Calculated properties

Calculations on zinc-blende AlP (F-43m) with PBEsol+D3 yield a cell volume per atom of 20.5 Å³ per atom.